First-principles data

When the Nb-V-Rh-Sn compound NbVRh4Sn2 [Cmmm, No. 65] is calculated with rSCAN (remark: not the ground state; doubtful: it includes the strain energy of another functional's geometry), the VRh2Sn–NbRh2Sn mixing energy (I4/mmm endmembers as reference) is -18.41 meV atom⁻¹.